Computed values

Calculations on a hydrogen interstitial defect (H(i)) in AsBSi2 (I-42d) with the study of a defect (r2SCAN, against HSE06's band edges) yield a defect's formation energy in mid-gap, under the growth that favours it of 1.71 eV.

Calculations on CdCu2S2Se2Si (C2) with HISS yield a theoretical band gap by HISS of 2.37 eV and a theoretical excess of the least direct gap over the band gap by HISS of 0.00 eV.

With r2SCAN+rVV10, we obtain for MgZn2S3 (Cmc21) a density of 3.41 g/cm³, an energy above competing phases of 27 meV/atom and a cohesive energy of 3.58 eV/atom.

Calculations on ordered Mg1.5Cd1.5Ag (P-62m) with DFT (r2SCAN) yield an energy of formation of -0.13 eV/atom.

With r2SCAN+rVV10, we obtain for SSb2Se2 (Pnma) a bulk modulus of 25 GPa.

Calculations on the (111) surface of Li3Sb (Fm-3m) with r2SCAN+rVV10 (remark: may be polar) yield a surface energy of 0.85 J/m2.

Calculations on the neutral silver vacancy (V(Ag)) in ordered AgInSe0.5S1.5 (C2) with r2SCAN+rVV10 yield a change of the net moment by a vacancy of 0.00 μB.

Calculations on AuBe35O36 (P3m1) with DFT (r2SCAN) (remark: the magnetic order is undecided) yield a net moment of 0.01 μB/atom.

Calculations on Bi8O48PbSr16Y7 (P-1) with r2SCANh yield a density of 6.57 g/cm³ and an energy above competing phases of 8 meV/atom.

With DFT (r2SCAN), we obtain for the (11-20) surface of Zr5ZnSn3 (P63/mcm) a work function of 4.18 eV.

With DFT-PBEsol, we obtain for Ga7Pt8RuSn8 (F-43m) an energy of formation of -0.45 eV/atom.

Calculations on Ba8F32Ni7Sn (P1) with r2SCAN+U yield an energy of formation of -3.26 eV/atom.